Computed values

r2SCAN run on (100) Pt₂MnZr surface (I4̄m2, tetragonal), thickness t = 7.8 Å finished: density of states within about 0.2 eV of the Fermi level = 0.641 states/eV per atom, spin polarisation near the Fermi level = -12.20 %, largest spin moment on one atom = 4.145 μB
BEEF-vdW run on Al₅Cu₂Ni₂Ru, (110)-cut slab, thickness: approx. 8 Å, indexing: ordered cell, substitution: Pt for outermost Al finished: density of states within about 0.2 eV of the Fermi level = 0.627 states/eV per atom
vdW-DF run on (100) CuRu₂O₆ surface (P4₂/mnm, tetragonal), thickness t = 9.0 Å finished: density of states within about 0.2 eV of the Fermi level = 0.590 states/eV per atom
PBEsol run on Ni₂SrGe (R3̄m, rhombohedral) finished: density of states within about 0.2 eV of the Fermi level = 0.631 states/eV per atom, mean Fermi velocity = 4.894 10⁵ m/s
HSE06 run on Ta3Ni4 (I4/mmm), (100) surface, 4.7 Å film finished: density of states within about 0.2 eV of the Fermi level = 0.694 states/eV per atom
r2SCAN run on YZnRhGe2 (I-4m2), (100) surface, 4.0 Å film finished: density of states within about 0.2 eV of the Fermi level = 0.462 states/eV per atom
PBEsol run on (101) MnCaSb₂ surface (P4/nmm, tetragonal), thickness t = 7.9 Å (remark: not the ground state) finished: density of states within about 0.2 eV of the Fermi level = 0.570 states/eV per atom, spin polarisation near the Fermi level = 14.88 %, largest spin moment on one atom = 2.449 μB
r2SCAN run on (110) Au₈Ge surface (I4/mmm, tetragonal), thickness t = 6.2 Å (remark: doubtful) finished: density of states within about 0.2 eV of the Fermi level = 0.361 states/eV per atom
r2SCAN run on Ba2CaTaO6 (C2/m), (010) surface, 8.9 Å film finished: density of states within about 0.2 eV of the Fermi level = 1.000 states/eV per atom
BEEF-vdW run on (110) CuRuNb surface (I4mm, tetragonal), thickness t = 11.4 Å finished: density of states within about 0.2 eV of the Fermi level = 0.646 states/eV per atom
r2SCAN run on (101) V₃B₂ surface (P4/mbm, tetragonal), thickness t = 5.3 Å finished: density of states within about 0.2 eV of the Fermi level = 0.651 states/eV per atom
PBEsol run on Au₆MgBa₂Si (R3̄m, rhombohedral) (remark: doubtful) finished: density of states within about 0.2 eV of the Fermi level = 0.366 states/eV per atom
r²SCAN+SOC run on (112̄0) GaZnBa surface (P6₃/mmc, hexagonal), thickness t = 6.5 Å (remark: doubtful) finished: density of states within about 0.2 eV of the Fermi level = 0.654 states/eV per atom
r2SCAN run on Mg4In4Sn (I4/mmm), (001) surface, 6.6 Å film (remark: doubtful) finished: density of states within about 0.2 eV of the Fermi level = 0.483 states/eV per atom
r2SCAN run on (010) CoMgAs surface (Pnma, orthorhombic), thickness t = 7.9 Å finished: density of states within about 0.2 eV of the Fermi level = 0.626 states/eV per atom
r2SCAN run on AlCu₂Ag (P4mm, tetragonal) finished: density of states within about 0.2 eV of the Fermi level = 0.264 states/eV per atom, mean Fermi velocity = 10.78 10⁵ m/s
PBEsol run on CuSrS₂ (Cmcm, orthorhombic) finished: density of states within about 0.2 eV of the Fermi level = 0.142 states/eV per atom
TASK run on SnPt₈ (I4/mmm, tetragonal) finished: density of states within about 0.2 eV of the Fermi level = 0.905 states/eV per atom
vdW-DF-cx run on (100) In₃Ti₄Hf₂ surface (C2/m, monoclinic), thickness t = 6.9 Å finished: density of states within about 0.2 eV of the Fermi level = 1.170 states/eV per atom
LDA run on (010) NiPS surface (Pca2₁, orthorhombic), thickness t = 11.0 Å finished: density of states within about 0.2 eV of the Fermi level = 0.545 states/eV per atom
PBEsol run on (001) TiScSi surface (P4/nmm, tetragonal), thickness t = 7.2 Å finished: density of states within about 0.2 eV of the Fermi level = 0.781 states/eV per atom
HISS run on (112̄0) InZr₄GeN₂ surface (P6̄m2, hexagonal), thickness t = 6.5 Å finished: density of states within about 0.2 eV of the Fermi level = 0.399 states/eV per atom
SCAN+rVV10 run on (100) Au₂Pd₆Pt surface (C2/m, monoclinic), thickness t = 8.3 Å finished: density of states within about 0.2 eV of the Fermi level = 1.577 states/eV per atom
SCAN+rVV10 run on Mg2Rh3In (P4/mmm) finished: density of states within about 0.2 eV of the Fermi level = 0.399 states/eV per atom